Computed values

LDA run on monoclinic ordered Hf0.5Zr0.5O2 [Pc, monoclinic], (010) surface, 5.2 Å slab (remark: doubtful: the cells may differ in a second way, such as a distortion that only some of them made, so their differences needn't come from the stated change) finished: electron affinity = 3.84 eV
PBEsol run on cubic ordered HgTe0.25Se0.75 [P-43m, cubic] finished: V/N = 30.4 A^3/atom
PBEsol+D3(BJ) run on 6H-CdI2 [P3m1, trigonal], nanosheet, 3-layer finished: calculated energy gap = 2.16 eV; vs experimental value: bulk CdI2 (phase not stated): band gap 3.5 eV
PBE+D3(BJ) run on rhombohedral BiSbTe3 [R3m, rhombohedral], nanosheet, 2-layer finished: calculated energy gap = 0.46 eV